1. Cr3Zn2O8 (C2/m, No. 12), (100) slab, 9.5 Å film: GGA-PBEsol specific surface energy 0.51 J m-2
2. Mg2B (C2/m, No. 12), (100) slab, 10.8 Å film: HSE12s (remark: doubtful: it includes the strain energy of another functional's geometry) specific surface energy 1.14 J m-2
3. Ni5Pt2 (C2/m, No. 12): GGA-PBEsol longitudinal wave velocity of the polycrystalline aggregate 5.223 km s⁻¹, polycrystalline transverse sound velocity 2.678 km s⁻¹, θ_D^el 391.7 K
4. TiVSi4 (C2/m): DFT-LDA (remark: doubtful: it includes the strain energy of another functional's geometry) E_f -0.48 eV/atom
5. Ti4Mo (P21/m), (010) surface, 8.7 Å film: r²SCAN mean nearest-neighbour distance 2.571 angstrom, extent of the slab's atomic coordinates along the surface normal 6.700 angstrom, minimum interatomic distance 2.506 angstrom
6. CuCo (P4/nmm, No. 129): MACE-MPA-0 (machine-learned potential) lowest ω_opt(Γ) (< 0 if imaginary) 123.6 cm⁻¹
7. InAu3Y3Mg2 (Amm2, No. 38), (010) slab, 19.5 Å film: r²SCAN WF 3.51 eV
8. AgRbO2 (C2/c, No. 15), Se substitutional on O, 1 in 16: B3LYP calculated widest DOS gap near the Fermi level E_F 2.693 eV, calculated energy gap between occupied and unoccupied states 2.693 eV
9. InZr2N (R-3m, No. 166), (11-20) slab, 6.5 Å film: GGA-PBEsol specific surface energy 1.82 J m-2
10. Zn2Au2Pd5 (C2/m, No. 12), (100) slab, 11.2 Å film: optB86b-vdW (remark: doubtful: it includes the strain energy of another functional's geometry) specific surface energy 1.66 J m-2
11. Cu2SiSe3 (Imm2, No. 44), (010) slab, 11.5 Å film: HSE CBM depth below vacuum 4.33 eV
12. SnSr2Sb2 (P4/mbm, No. 127), (100) slab, 4.1 Å film: r2SCAN+SOC WF 3.73 eV
13. NiCo2Ta (I-4m2, No. 119), (100) slab, 5.4 Å film: HSE (remark: doubtful: it includes the strain energy of another functional's geometry) specific surface energy 2.52 J m-2
14. CuSiO3 (Pmma, No. 51), Ge substitutional on O (2-fold site), 1 in 24: TM (remark: not the ground state; doubtful: it includes the strain energy of another functional's geometry) substitution energy 7.12 eV
15. Sn2CaSe3 (C2/m, No. 12), (010) slab, 12.7 Å film: HISS valence band maximum below the vacuum level 5.25 eV
16. tetragonal zircon BiVO4 (I41/amd), Cd substituting for Bi, 1 in 6: SCAN (remark: doubtful: it includes the strain energy of another functional's geometry) substitution energy 2.06 eV